DFT results

perovskite CaTiO3 with 7 Ti replaced by Zr in a supercell of 8 formula units, monodomain at 0 K and constant strain, one unstressed quasi-random configuration, SG P-1, pseudocubic lattice parameters a ≤ b ≤ c by DFT-PBEsol (remark: the same calculation in r2SCAN+rVV10 missed its lab check; a very soft mode makes the permittivity uncertain along one axis; r2SCAN+rVV10 overestimates undoped CaTiO3's permittivity) => lowest principal static dielectric constant 51.5, second-largest principal static dielectric constant 55.9, ε_static (largest eigenvalue) 108
CoAl (Pm-3m), Cl trapped at a vacancy of Al, Cl next to 8 Co and 1 Al, including the vacancy's formation, Cl taken from HCl with release of H2, removed Al referred to the pure element by RPBE on rescaled r²SCAN geometries (remark: not checked against measurements; run without spin, though r2SCAN would give the crystal moments) => E_sol (no ZPE) 5.94 eV, heat of solution with the ZPE correction calculated in r2SCAN 5.94 eV
α-GaN, Ru in an interstitial position, charge +2, atom: N with 4 Ga at 1.98 to 2.06 Å and 1 Ru at 2.25 Å, 2.2 Å from the defect by r²SCAN ΔSCF (remark: such values missed their lab check) => N 1s core-level shift relative to the perfect crystal 1.14 eV, initial-state N 1s binding-energy shift with respect to the pristine crystal 1.41 eV, screening contribution to the N 1s binding-energy shift with respect to the pristine crystal -0.27 eV
the aqueous cleavage of the Si-C bond of Si(OH)3-C≡CH (a cluster model of a low-k film, as made or after a plasma) by HF, 3 further explicit waters, etchant at 1 mol/L, associative path by PBE0-D3(BJ)/SMD//B3LYP-D4 (remark: this method missed its lab check) => free energy of the pre-reaction complex with respect to the isolated reactants at 25 °C 11.8 kJ/mol, ΔG‡(TS1) relative to separated reactants (Si–F formation + 2 H transfers, 25 °C) 55.5 kJ/mol, relative Gibbs energy of the intermediate adduct (25 °C, separated reactants taken as zero) 33.1 kJ/mol, ΔG‡ of TS2 for Si–C cleavage with 2 H transfers at 25 °C, measured from the separated reactants 82.6 kJ/mol, Gibbs free energy change from the separated reactants to the product complex at 25 °C -61.6 kJ/mol
amorphous indium gallium zinc oxide with an atomic ratio of In:Ga:Zn = 1:2:1, O atom (bonded to 3 Ga; 3.82 Å from the defect) at interstitial H (charge -1; as H on metal; nearest metals Zn at 1.7 Å, Ga at 1.9 Å, Zn at 2.6 Å, Ga at 2.9 Å and In at 3.0 Å) by DFT (r2SCAN) (remark: not checked against measurements; a learned potential made the glass; usually not the lowest form at this charge; includes a lasting rearrangement of the glass; without the cell's charged background, about 0.2 eV higher per unit of positive charge; with the core hole its sign may differ) => ΔE_B(O 1s, initial state) with respect to the pristine-film O average 0.65 eV, O 1s binding energy shift without final-state effects, relative to the same atom in the absence of the defect 0.11 eV
amorphous InZnO_x (In/Zn = 1/2), Zn atom (bonded to 4 O; 3.80 Å from the defect) at an O vacancy (charge +2; the missing O was bonded to 2 In and 2 Zn; nearest metals In at 2.2 Å, Zn at 2.3 Å, Zn at 2.4 Å, In at 2.6 Å and Zn at 3.4 Å) by LAK on r²SCAN geometries (remark: such values missed their lab check; a learned potential made the glass; includes a lasting rearrangement of the glass) => ⁶⁷Zn quadrupole coupling constant (C_Q) -17.9 MHz
amorphous SiO2 slab with an areal density of 4.1 OH per nm², etch step (*O)2SiF(OH) + HF(g) + NH3(g) → (*O)SiF2(OH) + *OH + NH3(g) (HF breaking the Si-O back bond, with NH3 as the proton's relay), Si site with initial d(Si–F) = 1.59 Å and d(Si–O) = 1.59, 1.61, 1.63 Å, 1.45 nm² supercell by HSE06-D3(BJ)//r²SCAN+rVV10 (remark: r2SCAN+rVV10 missed its lab check on barriers; a better way to the gas may need less; one patch of a glass that a learned potential made; one site of one small amorphous model; the reference surface relaxed to a lower form; the surface is metastable, as it has a lower form) => overall barrier including desorption (largest rise from any state to a later one) 1.19 eV
missing O atom near the interface of amorphous Al2O3 with amorphous InGa3Zn2O8, 0.7 Å into the amorphous Al2O3 from interface 1, total charge 0, reaction: the O vacancy + H2 → 2 H on its cations by r²SCAN + harmonic transition-state theory (remark: one path at one site in one model; the reactants have a lower arrangement; only H's modes are counted; no tunnelling; not checked against measurements) => hydrogen-to-deuterium isotope effect on the forward reaction rate at 125 °C 2.2, hydrogen-to-deuterium isotope effect on the forward reaction rate at 400 °C 2.0